Calculated properties

| compound | symmetry | case | method | remark | result |
|---|---|---|---|---|---|
| TaW7 | Cmmm | - | DFT-HSE06 | without LO-TO splitting | highest zone-center phonon frequency 230 cm-1 |
| C12H30I4N2 | C2/m | at 3 GPa | HLE17 | doubtful | hole mass (harmonic mean over directions) 3.818 m_e |
| ScHfGa4 | F-43m | on the lattice of ScHfAl4 | DFT-r2SCAN | - | mean distance to the nearest neighbour 2.795 Å; mean distance from the Ga site to its 6 nearest neighbours 2.645 Å |
| Al2BiO5 | C2/c | - | MACE-MPA-0 (machine-learned potential) | - | volume 11.4 Å³/atom |